{"compound": "an isolated pair of neutral Ne and Cs atoms", "system": "lowest electronic state found, relative to the separate atoms", "method": "scalar-relativistic Hartree-Fock", "remark": "not checked against measurements; the basis may hold a barely bound electron too tightly", "interaction energy (0.35 Å apart) [eV]": 2789.6}
{"compound": "helium–thallium neutral-atom pair in isolation", "system": "ΔE = E_pair − ΣE_atom, lowest electronic state identified", "method": "scalar-relativistic r²SCAN", "remark": "not checked against measurements; lacks spin-orbit coupling, which matters here", "interaction energy (0.6 Å apart) [eV]": 163.5, "interaction energy (0.7 Å apart) [eV]": 100.1, "interaction energy (0.8 Å apart) [eV]": 63.65, "interaction energy (0.9 Å apart) [eV]": 41.39, "interaction energy (1 Å apart) [eV]": 27.28, "interaction energy (1.1 Å apart) [eV]": 18.18}
{"compound": "calcium–zirconium neutral-atom pair in isolation", "system": "ΔE = E_pair − ΣE_atom, lowest electronic state identified", "method": "scalar-relativistic MP2", "remark": "not checked against measurements", "interaction energy (0.4 Å apart) [eV]": 2720.0, "interaction energy (0.45 Å apart) [eV]": 1935.5, "interaction energy (0.5 Å apart) [eV]": 1424.3, "interaction energy (0.6 Å apart) [eV]": 830.3, "interaction energy (0.7 Å apart) [eV]": 510.4, "interaction energy (0.8 Å apart) [eV]": 320.7}
{"compound": "carbon–oxygen neutral-atom pair in isolation", "system": "ΔE = E_pair − ΣE_atom, lowest electronic state identified", "method": "scalar-relativistic ωB97M-V", "remark": "not checked against measurements", "interaction energy (0.05 Å apart) [eV]": 9977.3, "interaction energy (0.07 Å apart) [eV]": 6395.1, "interaction energy (0.1 Å apart) [eV]": 3845.0, "interaction energy (0.125 Å apart) [eV]": 2714.2, "interaction energy (0.15 Å apart) [eV]": 1994.7, "interaction energy (0.2 Å apart) [eV]": 1169.0}